| formula | space group | system | theory | average DOS within approximately ±0.2 eV of the Fermi level [states/eV per atom] |
|---|---|---|---|---|
| V2MoGe2 | P4/mbm | biaxially strained by +2% in the (110) plane, cell otherwise fixed | LDA | 0.968 |
| Ti2Sb2TeSe | Imm2 | - | TASK | 0.184 |